Formula	Space group	Theory	Result
VAsTe	No. 71	DFT-r2SCAN	total magnetic moment per atom 0.00 μ_B/atom
AgNa5Cl6	No. 12	DFT-r2SCAN	avg. Bader charge (Na) 0.88 e; avg. Bader charge (Ag) 0.61 e; avg. Bader charge (Cl) -0.84 e
AuNiAs2	No. 164	DFT-r2SCAN	n(Ni 3d) per atom summed over filled states 8.8; centre of gravity of the occupied Ni 3d states with respect to the Fermi energy -2.33 eV; n(Au 5d) per atom summed over filled states 9.6; centre of gravity of the occupied Au 5d states with respect to the Fermi energy -4.75 eV; n(As 4s) per atom summed over filled states 1.8; centre of gravity of the occupied As 4s states with respect to the Fermi energy -11.24 eV
Zn2Au2Ca3As4	No. 164	DFT-r2SCAN	solar energy absorption of an opaque layer 62 %; visible light transmittance of a 10 nm film 30 %; width of the energy range where the principal components of Re ε differ in sign 0.00 eV; ⟨ε_2^inter⟩ (800–2500 nm) 6.0
C12H18Dy2N2NiO20	P-1	r2SCAN+U+rVV10	absolute value of the nuclear quadrupole coupling constant of nickel 18.2 MHz; highest Ni NQR frequency 9.53 MHz
Ca2FeReO6	P21/c	r2SCAN+U shifted to the HSE06 gap	direct optical absorption onset E_onset at 10 μm⁻¹ 1.06 eV; direct optical absorption coefficient α at λ = 589 nm 25 per μm; η_max of an ideal 0.5 μm thick solar cell (direct transitions only) 23.3 %
Zn8Ag	No. 12	DFT-r2SCAN	ħω_p (intraband, unscreened) 7.24 eV; lowest of the three principal unscreened plasma energies 6.77 eV; position of the lowest plasmon resonance 11.96 eV; plasmonic quality factor −ε_1/ε_2 at 633 nm 0.46; solar energy absorption of an opaque layer 24 %; visible light transmittance of a 10 nm film 9 %
NbBa2N3	No. 64	DFT-HSE06	calculated energy gap 2.90 eV
CeCsS2Cl	No. 11	r2SCAN+rVV10	avg. Bader charge (Cs) 0.84 e; avg. Bader charge (Ce) 2.00 e; avg. Bader charge (S) -1.06 e; avg. Bader charge (Cl) -0.72 e
AlCo5	No. 65	DFT-r2SCAN	worst-axis ρ_0λ 12.1 ×10⁻¹⁶ Ω m²; charge-current spin polarization P_j 56 %
Al3Pd4Y	No. 166	DFT-r2SCAN	mean atomic volume 16.7 Å³ per atom
Sn5Mg4	No. 139	DFT-r2SCAN	ħω_p (intraband, unscreened) 7.05 eV; lowest of the three principal unscreened plasma energies 6.69 eV; position of the lowest plasmon resonance 12.81 eV; plasmonic quality factor −ε_1/ε_2 at 633 nm 1.9; solar energy absorption of an opaque layer 14 %; visible light transmittance of a 10 nm film 16 %